Calculated properties

rhombohedral SnGeSSe (11$\bar{2}$0) surface (R3m, no. 160), t$_{film}$ = 8.0 Å by LDA (remark: doubtful: it includes the strain energy of another functional's geometry) -> specific surface energy 0.38 J/m2
3C-gallium phosphide (110) surface, t$_{film}$ = 21.1 Å by PET-OMAD-S (machine-learned potential) -> specific surface energy 0.88 J/m2 [measured: surface energy 1.9 J/m² (zinc-blende, (110) face)]
trigonal HfZr$_2$CN$_2$ (10$\bar{1}$0) surface (P$\bar{3}$m1, no. 164), t$_{film}$ = 8.4 Å by PET-MAD-S 1.6 (machine-learned potential) -> specific surface energy 2.89 J/m2
zinc-blende copper(I) bromide (110) surface, t$_{film}$ = 4.0 Å by CHGNet 0.3.0 (machine-learned potential) -> specific surface energy 0.03 J/m2
hcp Ru (P63/mmc), (10-10) surface, 9.3 Å film by PET-OMAD-S (machine-learned potential) -> specific surface energy 3.21 J/m2
osbornite (titanium nitride), (110) face, t$_{film}$ = 5.9 Å by MEAM (force field) -> specific surface energy 2.39 J/m2
tetragonal LaPd$_2$Sb$_2$ (100) surface (P4/nmm, no. 129), t$_{film}$ = 4.7 Å by r2SCAN (remark: doubtful: it includes the strain energy of another functional's geometry) -> specific surface energy 0.71 J/m2
Sn4PbS3Te2 (R3m), (11-20) surface, 6.5 Å film by PET-OMAD-S (machine-learned potential) -> specific surface energy 0.48 J/m2
trigonal Hf$_2$Zr$_2$CN$_3$ (11$\bar{2}$0) surface (P$\bar{3}$m1, no. 164), t$_{film}$ = 6.3 Å by MACE-MPA-0 (machine-learned potential) -> specific surface energy 2.42 J/m2
wurtzite gallium nitride (10$\bar{1}$0) surface (P6$_3$mc, no. 186), t$_{film}$ = 8.3 Å by r2SCAN (remark: doubtful: it includes the strain energy of another functional's geometry) -> specific surface energy 1.84 J/m2
tetragonal TiCu$_2$Al (110) surface (P4mm, no. 99), t$_{film}$ = 8.3 Å by r2SCAN -> specific surface energy 1.72 J/m2
epsilon-dititanium nitride (001) surface, t$_{film}$ = 7.5 Å by LDA (remark: doubtful: it includes the strain energy of another functional's geometry) -> specific surface energy 3.18 J/m2
β-BaZn2As2 (I4/mmm), (101) surface, 7.8 Å film by PBE -> specific surface energy 0.63 J/m2
C40 TaSi2 (P6222), (0001) surface, 13.2 Å film by PBE -> specific surface energy 2.36 J/m2
monoclinic yttrium niobate (001) surface (P2/c, no. 13), t$_{film}$ = 10.5 Å by PBEsol (remark: doubtful: the cells may differ in a second way, such as a distortion that only some of them made, so their differences needn't come from the stated change) -> specific surface energy 1.01 J/m2
InAlPAs (P3m1), (11-20) surface, 8.1 Å film by PBEsol -> specific surface energy 0.57 J/m2